Simulation summary

clean C54-TiSi2(001), O atom (bonded to Mo, and to Si and Ti of the surface) of intact adsorbed MoO2Cl2, at a coverage of 0.64/nm²
functional: RPBE ΔSCF on r2SCAN+rVV10 geometries
remark: not checked against measurements; the thin slab distorts; the surface is metastable, as it has a lower form; partly dissociated, with a bond stretched by over 18%; at best metastable, as a reacted form is lower
ΔE_B(O 1s) relative to Mo-bonded O in MoO2Cl2 gas with the surface's pre-adsorption work function added: -4.56 eV